zinc sulphide (ZnS) (F-43m), Zn-site Ag at the (111) ISF, charge state -1 / HSE06 on r²SCAN geometries (remark: not checked against measurements) / dopant segregation energy at the site closest to the fault plane, taken from the side of the polar fault with the lower dopant energy, negative values meaning segregation is favored 0.009 eV / dopant segregation energy at the most favorable site near the fault, taken from the side of the polar fault with the lower dopant energy, negative values meaning segregation is favored -0.008 eV
Ru_Si in Ti5Si3(0001) (Si/Ti-terminated, site depth 2.6 Å) / r²SCAN+rVV10 on rescaled rev-vdW-DF2 geometries (remark: the same calculation in rev-vdW-DF2 missed its lab check on pure metals; the slab may have a lower magnetic state; run without spin, though it may be magnetic; reference state: run without spin, though it may be magnetic) / segregation energy E_seg with respect to the same type of site at a depth of 5.1 Å (negative if this site is favoured) -0.39 eV
titanium (Ti) (P63/mmc), substitutional Ni solute on the Ti site at the (0001) deformation fault (I2) / r²SCAN (remark: not checked against measurements; this method probably overstates the magnetism) / segregation energy at the site closest to the fault plane (negative = bound) -0.094 eV / segregation energy at the lowest-energy site near the fault (negative = bound) -0.185 eV